Computed values

clean ruthenium (0001) surface, reaction Ru(tmm)(CO)3 → Ru(tmm)(CO)2* + CO* (Ru(tmm)(CO)3 = tricarbonyl(trimethylenemethane)ruthenium) at a full inhibitor layer of benzaldehyde (bound by benzaldehyde → C7H5O* + ½ H2; 2.5 per nm²), less one molecule per cell,, 1.57 nm² cell, gas at 10 Pa
functional: transition-state theory on rev-vdW-DF2//r²SCAN+rVV10
remark: not checked against measurements; from a constrained structure, not a true saddle; the inhibitors move aside, over an unknown barrier; the rate leaves out the wait in a deeper state, so may be far too fast; the top may be a constrained point on the way into the layer; with estimated vibrations
base-10 logarithm of the per-site net rate in s⁻¹ at 150 °C, assuming no competing reactions: -1.5
base-10 logarithm of the per-site net rate in s⁻¹ at 250 °C, assuming no competing reactions: -1.5
base-10 logarithm of the per-site net rate in s⁻¹ at 350 °C, assuming no competing reactions: -1.5

model SiOCH: methylated a-SiO2, 2.8 Si-CH3 nm⁻², 1.4 OH nm⁻², reaction [CHO2]* + Ru(tmm)(CO)3 → [CHO2]Ru(tmm)(CO)2* + CO (Ru(tmm)(CO)3 = tricarbonyl(trimethylenemethane)ruthenium) at a full inhibitor layer of HCOOH (bound by HCOOH + OH* → CHO2* + H2O; 1.4 per nm²), 1.45 nm² cell, gas at 10 Pa
functional: transition-state theory on optB88-vdW//r²SCAN+rVV10
remark: not checked against measurements; an unconfirmed saddle; one patch of a glass that a learned potential made; the slab may have a lower form; with estimated vibrations
base-10 logarithm of the per-site net rate in s⁻¹ at 150 °C, assuming no competing reactions: -15.4
base-10 logarithm of the per-site net rate in s⁻¹ at 250 °C, assuming no competing reactions: -12.6
base-10 logarithm of the per-site net rate in s⁻¹ at 350 °C, assuming no competing reactions: -10.6